Computed values

Compound; Space group; System; Theory; Remark; Result
(11-20)-oriented FePtO₂ surface; #166; 5.6 Å film; HSE06; -; largest spin moment on one atom 4.087 μB
ZnHg₄CdS₆; #8; -; PBEsol; -; "lattice constant a 7.071 Å; lattice constant b 12.25 Å; lattice constant c 7.076 Å"
ZrHf₄S₈Te₂; #156; As dopant on a S site (AsS) (site 2 of 8), 1 in 24; SCAN+rVV10; -; density of states within about 0.4 eV of the Fermi level 0.202 states/eV per atom
MgBeHg4S6; Cm; -; optPBE-vdW; -; electron effective mass 0.11 m_e
(110)-oriented CuGeP₂ surface; #122; 5.6 Å film; HSE06; doubtful: it includes the strain energy of another functional's geometry; surface energy 0.88 J/m2
(010)-oriented Ga₅NiPdSr surface; #44; 14.2 Å film; PBEsol; -; theoretical band gap 0.00 eV
PtRu₆Ta₅; #71; -; PBEsol; -; "density of states within about 0.4 eV of the Fermi level 0.620 states/eV per atom; shear modulus (Hill average) 98.65 GPa; Young's modulus (Hill average) 264.7 GPa; Poisson's ratio (Hill average) 0.342; longitudinal speed of sound in a polycrystal 5.158 km/s; transverse speed of sound in a polycrystal 2.529 km/s"
In₂Cu₂PdPtZr₂; #115; neutral Zr antisite on the Pt site (ZrPt), 32-atom cell; LDA; -; density of states within about 0.4 eV of the Fermi level 0.552 states/eV per atom
(11-20)-oriented VScO₃ surface; #148; 7.7 Å film; PBEsol; -; "density of states within about 0.2 eV of the Fermi level 0.420 states/eV per atom; spin polarisation near the Fermi level 98.97 %; largest spin moment on one atom 1.704 μB"
Ca2Tl2S2BrCl; Pm; -; r2SCAN+rVV10; -; energy of mixing from CaTlSCl and CaTlSBr in the R3m structure 0.726 meV/atom
CdO; I4/m; (100) surface, 9.0 Å film; vdW-DF3-opt2; -; electron affinity 5.17 eV
In2TeS4; C2/m; -; HSE06+D3; doubtful: the cell and its end members may not have kept one structure; energy of mixing from In2Te5 and In2S5 in the C2/m structure -156.5 meV/atom